When Ho3Ru2Ge3 (space group Cmcm) is calculated with r2SCAN+rVV10 (remark: 4f moments left out), the net magnetic moment is 0.0 μB per atom.
We ran DFT-r2SCAN on CuIn₂ (space group P4/mmm) and found that its net magnetic moment is 0.0 μB per atom.
When Hg₃AsS₄Cl (space group P6₃mc) is calculated with vdW-DF3-opt2, the net magnetic moment is 0.0 μB per atom.
We ran DFT-r2SCAN on BiZn₂VO₆ (space group P1̄) and found that its net magnetic moment is 0.0 μB per atom.
When Th₂Pb (space group I4/mcm) is calculated with DFT-r2SCAN, the net magnetic moment is 0.0 μB per atom.
When BaCuH3 (space group I4/mcm) is calculated with DFT-r2SCAN, the net magnetic moment is 0.0 μB per atom.
We ran rev-vdW-DF2 on Rb₃I₂ (space group R3̄m) and found that its net magnetic moment is 0.0 μB per atom.
When SrAlHO2 (space group P4/mmm) is calculated with DFT-r2SCAN, the net magnetic moment is 0.0 μB per atom.
We ran DFT-r2SCAN on rhodium monoarsenide (RhAs) (space group P6₃/mmc) and found that its net magnetic moment is 0.0 μB per atom.
When NiRuIr (space group Imm2) is calculated with DFT-r2SCAN, the net magnetic moment is 0.0 μB per atom.
We ran DFT-r2SCAN on Cu₂ZnSiTe₄ (space group Pmn2₁) and found that its net magnetic moment is 0.0 μB per atom.
When Ga₄GeS₄ (space group I4̄) is calculated with r2SCAN+rVV10, the net magnetic moment is 0.0 μB per atom.
We ran optB86b-vdW on tungsten thiotetrabromide (WSBr₄) (space group I4) and found that its net magnetic moment is 0.0 μB per atom.
We ran r2SCAN+rVV10 on CsCd₂Sb₂ (space group I4/mmm) and found that its net magnetic moment is 0.0 μB per atom.
We ran DFT-PBE on Na₂Ag₂MgTe₃ (space group P6₃mc) and found that its net magnetic moment is 0.0 μB per atom.
We ran rev-vdW-DF2 on LiNb2O4H (space group R-3m) and found that its net magnetic moment is 0.0 μB per atom.